Mg-Ga-Sn compound Mg5Ga3Sn (Amm2, No. 38)
functional: r2SCAN
volume per atom: 21 A^3/atom